A strontium atom occupying a hafnium lattice site paired with a zirconium atom occupying a hafnium lattice site in baddeleyite-type HfO2 was studied in r2SCAN, where its charge-state transition level (0/-1) referenced to the VBM equals 0.09 eV and its charge-state transition level (-1/-2) referenced to the VBM equals 0.44 eV.
Within r2SCAN+rVV10 with HSE06 band edges, a carbon atom occupying an antimony lattice site in monoclinic KSb (space group P21/c) (Wyckoff 4e, x = 0.32, y = 0.6, z = 0.29) is found to have a charge-state transition level (+1/0) referenced to the VBM of 0.27 eV, a charge-state transition level (+1/0) under the CBM of 0.96 eV, a charge-state transition level (0/-1) referenced to the VBM of 0.98 eV and a charge-state transition level (0/-1) under the CBM of 0.25 eV.
Al on Mg's site in Mg2CdTe3 (space group Cc) (site 4a at 0 0.08 0) was studied in HSE06 (remark: further charges may be stable), where its charge-state transition level (+1/-1) referenced to the VBM equals 2.59 eV and its charge-state transition level (+1/-1) under the CBM equals 0.12 eV.
Within r2SCAN with HSE06 band edges, an interstitial lithium atom in orthorhombic BeSeO3·H2O (space group P212121) (remark: further charges may be stable) is found to have a charge-state transition level (+1/0) referenced to the VBM of 3.71 eV and a charge-state transition level (+1/0) under the CBM of 2.87 eV.
A carbon atom occupying a nitrogen lattice site in monoclinic YAl3N4 (space group Cm) (2a position with (x, y, z) = (0.57, 0, 0.27)) was studied in HSE06, where its charge-state transition level (+3/+2) referenced to the VBM equals 1.34 eV, its charge-state transition level (+3/+2) under the CBM equals 2.39 eV, its charge-state transition level (0/-1) referenced to the VBM equals 2.12 eV and its charge-state transition level (0/-1) under the CBM equals 1.62 eV.
Within r2SCAN, the phosphorus vacancy in zinc-blende GaP (remark: v_P can rearrange into a lower defect) is found to have a charge-state transition level (+3/+1) referenced to the VBM of -0.11 eV and a charge-state transition level (+1/-1) referenced to the VBM of 0.87 eV.
Ni on Sr's site in orthorhombic Sr2Si (space group Pnma) (site 4c at 0.15 0.25 0.58) was studied in r2SCAN with HSE06 band edges (remark: further charges may be stable), where its charge-state transition level (+2/0) referenced to the VBM equals 0.39 eV, its charge-state transition level (+2/0) under the CBM equals 0.43 eV, its charge-state transition level (0/-1) referenced to the VBM equals 0.52 eV and its charge-state transition level (0/-1) under the CBM equals 0.30 eV.
The strontium vacancy in hexagonal SrAgP (space group P63/mmc) was studied in HSE06, where its charge-state transition level (0/-1) referenced to the VBM equals 0.00 eV, its charge-state transition level (0/-1) under the CBM equals 0.89 eV, its charge-state transition level (-1/-2) referenced to the VBM equals 0.02 eV and its charge-state transition level (-1/-2) under the CBM equals 0.86 eV.
Within r2SCAN with HSE06 band edges, antisite aluminum on the silicon sublattice in monoclinic Ca4Al2Si2O11 (space group C2) (remark: further charges may be stable) is found to have a charge-state transition level (0/-1) referenced to the VBM of 1.09 eV and a charge-state transition level (0/-1) under the CBM of 5.48 eV.
Al on Mg's site in Mg6TiO8 (space group Fm-3m) was studied in r2SCAN with HSE06 band edges, where its charge-state transition level (+1/0) referenced to the VBM equals 4.66 eV and its charge-state transition level (+1/0) under the CBM equals 0.81 eV.
Within r2SCAN+rVV10 with HSE06 band edges, Al on Zn's site in CdZn3Te4 (space group P-43m) is found to have a charge-state transition level (+1/0) referenced to the VBM of 2.02 eV and a charge-state transition level (+1/0) under the CBM of 0.02 eV.
Interstitial H in Ga2TeS2 (space group I41md) was studied in HSE06, where its charge-state transition level (+1/-1) referenced to the VBM equals 1.89 eV and its charge-state transition level (+1/-1) under the CBM equals 1.13 eV.